Crystal; Space group; System; measured; Functional; Theoretical energy gap [eV]
Sb2Te3; Pnma; -1.2% uniaxial strain along [001]; Sb2Te3 (phase not stated): band gap = 0.3 eV (approximate value, p-type); PBE+D3(BJ); 0.30